Computed values

rev-vdW-DF2 predicts that Ru(EtCp)2 adsorbed on Ru(0001) precovered with 3.8 NH per nm² (periodic surface cell of 1.59 square nanometres) has a shortest adsorbate-to-substrate C–Ru bond distance of 2.35 Å, a shortest adsorbate-to-substrate H–Ru bond distance of 1.93 Å, a largest C-C bond length inside the adsorbate of 1.53 Å, a longest Ru–C bond in the adsorbed species of 2.24 Å and a C–H bond length in the adsorbate of 1.16 Å.